Calculated properties

| Formula | Space group | System | Theory | Remark | Result |
|---|---|---|---|---|---|
| TaWN2 | No. 7 | - | r²SCAN | - | average nearest-neighbor distance around W (CN = 6) 2.213 Å; average nearest-neighbor distance around Ta (CN = 6) 2.203 Å |
| CoRuAg3Cu3 | P2/m | - | HSE06 | - | calculated E_gap 0.0 eV |
| Sb2Te5 | - | neutral antimony antisite on the tellurium site (4-fold site) in a sheet, 35 atoms per supercell | HSE06 | doubtful | net spin magnetisation per cell 1 μB |
| WB2 (11-20) | No. 166 | film thickness 9.0 Å | BLYP | - | workfunction 4.6 eV |
| Ga4BAs4Sb (11-20) | No. 160 | film thickness 5.9 Å | PBEsol | - | IP 4.7 eV |
| Ba5CaAs6 | No. 38 | - | r²SCAN | - | formation energy -1.3 eV/atom |
| SnPtS3Te | P3m1 | Br substituting for S (site 2 of 3), 1 in 12 | mBEEF | doubtful: it includes the strain energy of another functional's geometry | substitution energy 1.0 eV |
| ThNiAl | P-62m | - | MACE-MPA-0 (machine-learned potential) | - | formation energy -0.6 eV/atom |
| Ag2HgGeTe4 | No. 82 | aluminum-on-mercury substitution, 1 out of 4 | r²SCAN | - | substitution energy -0.4 eV |
| Sc2Hf2Zr (0001) | No. 166 | film thickness 13.0 Å | r²SCAN | - | specific surface energy 2.1 J/m^2 |
| Ag2CuAl4 | No. 44 | - | r²SCAN | - | density of electronic states g(E) within roughly 0.2 eV on either side of the Fermi level 0.329 states/eV per atom |
| LaVO4 | No. 88 | neutral lanthanum vacancy defect, 48 atoms per supercell | r²SCAN | - | net spin magnetisation per cell 3 μB; highest spin magnetic moment among all atomic sites 0.560 μB |
| HfPdCu | No. 129 | nickel-on-palladium substitution, 1 out of 8 | GAM | - | substitution energy 0.5 eV |
| Zr3Mn2Zn (1 1 0) | No. 123 | film thickness 9.0 Å | WC | - | density of electronic states g(E) within roughly 0.2 eV on either side of the Fermi level 1.123 states/eV per atom; electron spin polarization in an energy window around EF -45.28 %; highest spin magnetic moment among all atomic sites 2.235 μB |
| Rh2NiSn | Fm-3m | (110) surface, 8.6 Å film | PBEsol+DMFT | - | largest long-lived d-shell local moment in the paramagnetic state 0.718 μB; maximum equal-time d-shell moment 1.179 μB; mass enhancement m*/m 2.021 |
| Li2ZnSiS4 (1 0 0) | No. 82 | film thickness 11.1 Å | PBEsol | - | calculated lowest direct band-gap energy E_dir 3.000 eV |